Calculated properties

crystal  space group  system  functional  remark  result
diamond cubic Si  Fd-3m  interstitial Li next to interstitial O, charge +1, Cs symmetry, local vibrational mode: the 2nd highest of 4  DFT-r2SCAN  -  harmonic vibrational frequency 594 cm-1; harmonic mode frequency ω (64-site supercell, Brillouin zone sampled at one point) 605 cm-1
α-cristobalite SiO2(101) with 4.9 single silanols per nm²  -  band of the bend of CH bonded to two C and Hf (the highest in wavenumber of 5 such; 2 modes per cell) at the reacting site after the step O-H* + Hf(MeCp)2Me(OMe) → O-Hf(MeCp)2(OMe)* + CH4, 1.6 nm² cell  r2SCAN+rVV10  such values missed their lab check in r2SCAN+rVV10; the product may have lower forms  intensity-weighted harmonic frequency ΣI_iω_i/ΣI_i 1254 cm-1; harmonic wavenumber after deuteration (H → D) 998 cm-1